Computed values

Q: What does rev-vdW-DF2 give for the formation of adsorbed molybdenum and bromine atoms from adsorbed MoBr on silicon-terminated hexagonal MoSi₂(101̄1) (remark: this method puts whole depositions too far uphill; the surface itself rearranges)?
A: The reaction energy with each species adsorbed separately is 0.72 eV.

Task: estimate the DD-PBE0 on HSE06 geometries result for tellurium on a lattice site adjacent to platinum on a lattice site in diamond cubic silicon (charge +1, spin 1/2, about Cs symmetry).
Answer: total spin-up minus spin-down population of the Pt atoms 0.21 electrons, total spin-up minus spin-down population of the Si atoms 0.78 electrons and total spin-up minus spin-down population of the Te atoms 0.01 electrons